Simulation summary

At the HSE06 ΔSCF on r2SCAN+rVV10 geometries level, an N atom (bonded to 2 C and Si, and to Ti of the surface) of intact adsorbed SiMe2(NMe2)2 on anatase TiO2(001) hydroxylated to 4.7 terminal OH groups/nm² (coverage 0.78 per nm²) (remark: its lab check passed, but had no case like this; the real surface's full reconstruction is left out; at best metastable, as a reacted form is lower) shows a N 1s binding energy (referenced to the vacuum level of the adsorbate-free surface, calibrated to one measured line) of 404.14 eV.
At the PBEsol ΔSCF on r2SCAN+rVV10 geometries level, an N atom (bonded to 2 C and Zr, and to W of the surface; one of 3 alike) of intact adsorbed Zr(NMe2)4 on bare W(110) (coverage 0.88 per nm²) (remark: its lab check passed, but had no case like this; at best metastable, as a reacted form is lower) shows a N 1s BE (vs. E_F, one-point calibration to experiment) of 398.80 eV.
According to HSE06 ΔSCF on r2SCAN+rVV10 geometries, a surface N atom (bonded to H and 2 Si; 0.3 Å below the adsorbate-free surface's top heavy atom) beside reacted C2H6 (split into C2H5 (on Si) and H (on N)) on clean β-Si3N4(0001) slab (coverage 0.67 per nm²) (remark: its lab check passed, but had no case like this; the surface is metastable, as it has a lower form; other products may be lower) has a N 1s binding energy (referenced to the vacuum level of the adsorbate-free surface, calibrated to one measured line) of 404.27 eV and a N 1s CLS relative to the substrate component of 1.61 eV.
At the LAK ΔSCF on r2SCAN geometries level, an N atom (bonded to 1 N at 1.41 Å and 4 Ti at 2.02 to 2.26 Å; 2.7 Å from the defect's centre; in the electrode's outer plane) at interstitial O (2.3 Å into the electrode from the electrode's outer plane) in a stack of TiN(001)/amorphous ZrO2/TiN(001) with an excess of 5.2 O atoms nm⁻² (remark: atoms' shifts narrowly missed their lab check; one small model of the interface; includes a wider rearrangement of the stack; atoms move off their sites) shows a Fermi-level-referenced N 1s binding energy (calibrated with one measured line) of 397.88 eV and a N 1s BE shift vs. the mean BE inside the defect-free electrode of 0.66 eV.
According to r2SCAN ΔSCF on r2SCAN+rVV10 geometries, an N atom (bonded to 2 C and W, and to Ta of the surface; one of 2 alike) of intact adsorbed W(NtBu)2(NMe2)2 on structurally distorted (100)-oriented cubic TaN with a bare surface (coverage 0.65 per nm²) (remark: its lab check passed, but had no case like this; the thin slab distorts; the surface is metastable, as it has a lower form; the slab is probably too thin, so it may be 0.4 eV off; at best metastable, as a reacted form is lower; a bond of the surface opens) has a N 1s BE (vs. E_F, one-point calibration to experiment) of 399.04 eV, a N 1s CLS relative to the substrate component of 0.62 eV, a N 1s initial-state shift vs. the substrate line of -0.51 eV and a final-state term of ΔE_B(N 1s) relative to the substrate peak of 1.13 eV.
According to PBEsol ΔSCF on r2SCAN+rVV10 geometries, an N atom (in C2H6N; bonded to 2 C, and to Ti of the surface) of the adsorbed product of the step W(NtBu)2(NMe2)2 → W(NtBu)2(NMe2)* + NMe2* on bare TiN(100) (coverage 0.86 per nm²) (remark: its lab check passed, but had no case like this; the product may have lower forms) has a N 1s BE (vs. E_F, one-point calibration to experiment) of 397.96 eV and a N 1s CLS relative to the substrate component of 0.53 eV.
According to r2SCAN ΔSCF on r2SCAN+rVV10 geometries, an N atom (in a molecule with no bond to the surface; bonded to 2 C and Ta; N-C 1.44 to 1.45 Å, N-Ta 2.04 Å; one of 4 alike) of intact adsorbed Ta(NMe2)5 on Si(100)-(2×1), with one H on each dimer atom (coverage 0.85 per nm²) (remark: its lab check passed, but had no case like this) has a N 1s binding energy (referenced to the vacuum level of the adsorbate-free surface, calibrated to one measured line) of 401.94 eV.
At the RPBE ΔSCF on r2SCAN+rVV10 geometries level, an N atom (bonded to H and 2 C, and to Ir of the surface) of intact adsorbed HNEt2 on bare Ir(111) (coverage 0.98 per nm²) (remark: its lab check passed, but had no case like this) shows a N 1s BE (vs. E_F, one-point calibration to experiment) of 399.67 eV.
According to PBEsol ΔSCF on r2SCAN+rVV10 geometries, an N atom (in C8H26N4Zr; bonded to 2 C and Zr; one of 2 alike) of reacted Zr(NMe2)4 (turned into C8H26N4Zr (with H2 from the slab, on O)) on monoclinic HfO2(001) hydroxylated to 7.6 bridged OH groups/nm² (coverage 0.95 per nm²) (remark: its lab check passed, but had no case like this; other products may be lower) has a N 1s binding energy (referenced to the vacuum level of the adsorbate-free surface, calibrated to one measured line) of 403.18 eV.
According to HSE06 ΔSCF on r2SCAN+rVV10 geometries, an N atom (bonded to 2 C and Si) of intact adsorbed SiH2(NEt2)2 on dried non-crystalline SiO2 with strained, surface-exposed Si and free OH at an areal density of 1.4 nm⁻² (coverage 0.69 per nm²) (remark: its lab check passed, but had no case like this; one small patch, and a learned potential made the glass; the surface is metastable, as it has a lower form; at best metastable, as a reacted form is lower) has a N 1s binding energy (referenced to the vacuum level of the adsorbate-free surface, calibrated to one measured line) of 404.68 eV.
According to PBEsol ΔSCF on r2SCAN geometries, an N atom (bonded to 2 Ti at 2.10 to 2.16 Å and 3 Zr at 2.16 to 2.26 Å; 2.4 Å from the defect's centre; 1.3 Å outside the electrode's outer plane that the polarization points towards) at a Ti vacancy (in the electrode's outer plane that the polarization points towards) in a stack of orthorhombic Hf0.5Zr0.5O2 between TiN(111) electrodes (remark: atoms' shifts narrowly missed their lab check; one small model of the interface; atoms move off their sites; the stack's own moments are left out) has a Fermi-level-referenced N 1s binding energy (calibrated with one measured line) of 397.20 eV, a N 1s BE shift vs. the mean BE inside the defect-free electrode of -0.12 eV, an initial-state (IS) core-level shift ΔE_IS of N 1s, with the mean binding energy inside the electrode of the defect-free system taken as zero of -0.25 eV and a final-state contribution to the N 1s core-level shift relative to the mean line inside the electrode without the defect of 0.13 eV.
At the RPBE ΔSCF on r2SCAN+rVV10 geometries level, an N atom (in C2H6N; bonded to 2 C, and to 2 Rh of the surface) of the adsorbed product of the step SiMe3* → SiMe2* + Me* (earlier: SiMe3(NMe2) dissociates at its bond to NMe2) on clean Rh(111) (coverage 1.01 per nm²) (remark: its lab check passed, but had no case like this; the product may have lower forms) shows a N 1s BE (vs. E_F, one-point calibration to experiment) of 398.45 eV.